DFT results

crystal; symmetry; case; functional; remark; computed band gap Eg [eV]; experiment
Bi₂SO₅; P1; -; mBJ; -; 3.53; -
V5MoRu4; P4/mmm; -; r2SCAN+rVV10; -; 0.00; -
A15 trimolybdenum silicide; -; (001) in-plane biaxial strain of +3%, no out-of-plane cell relaxation; rMS-RPBEl; -; 0.00; unstrained Mo3Si (Pm-3n): band gap = 0 eV (a metal, no gap)
Rb₄IrS₄; C2/m; -; HSE; "not the ground state; doubtful"; 0.79; -
CO₂ (carbon dioxide); Cmce; -; rev-vdW-DF2; -; 6.39; -
Y₃Au₂Ag₃; P6̄2m; -; LDA; -; 0.00; -
As₄GeS₈; F4̄3m; P = 3 GPa; LDA; -; 0.45; -
KInBr₃; R3; -; r2SCAN0; -; 3.30; -
Hf₃C₂; P4/mbm; -; LDA; -; 0.00; -
In6P4AsSb; P3m1; -2% biaxial strain in the (0001) plane; r²SCAN; -; 0.00; -
PdNi3B2; Fmm2; -2% uniaxial strain along [100]; BEEF-vdW; -; 0.00; -
gamma-tungsten(VI) oxide; -; biaxially strained by +1.5% in the (010) plane; DD-RSH-CAM+SOC; -; 3.21; unstrained WO3 (P21/c): band gap = 2.8 eV (approximate)
double perovskite LiLa₂RuO₆; -; -; PBEsol+DMFT; -; 1.09; -
Y2O; I41/amd; -; GGA-PBEsol; -; 0.00; -
TaNb₂Co₂Al₇; Cm; ε_[010] = +1.5%, uniaxial; r²SCAN; -; 0.00; -
CH₇P₇O₄; Pc; -; HSE06+D3; -; 1.94; -
Y₂Pt₄PbGa; P3̄m1; -; HSE; -; 0.00; -
Cd₂Hg₂S₃Se; Pm; biaxially strained by -2.25% in the (010) plane; TASK; -; 1.20; -
Ge₃Si₃N₈; R3; ε_[0001] = -1.5%, uniaxial; GW (G0W0@r2SCAN); -; 5.15; -
As₄Te₃; R3̄m; biaxially strained by -1.6% in the (0001) plane; HSE; -; 0.00; -
BaCaBiBr; R-3m; -3% uniaxial strain along [1-100]; WC; -; 1.82; -
ScGe₂BiTe₅; P3m1; -; HSE; -; 0.94; -
NiPt3Si8; Pm-3m; -; LAK; -; 0.00; -
LaMnSb₂; P4/nmm; at the lattice parameters of YMnSb₂; PBEsol+DMFT; -; 0.00; -
AgSb₂Br₁₂; P1̄; biaxially strained by -1.2% in the (001) plane; HSE06+D3(BJ); -; 0.00; -
CBr₄N₂S₃; Pna2₁; P = 3 GPa; r2SCAN+D4; -; 1.38; -
C₄H₁₁NO₂Se; Pmn2₁; -; rev-vdW-DF2; -; 4.16; -
ZrPo; P6₃/mmc; ε = +1.5% along [11̄00], all other strain components zero; r2SCAN+SOC; -; 0.00; -
K₅Co₂S₄Br; I4mm; -; HSE; -; 3.63; -
Pd₂CuSn₄; R3̄m; biaxially strained by +3% in the (112̄0) plane; optB88-vdW; -; 0.00; -
minrecordite (CaZnC₂O₆); -; -; HSE; -; 6.16; -
Sn₃HfS₃Se₅; P3m1; biaxially strained by +1% in the (0001) plane; HSE; -; 1.36; -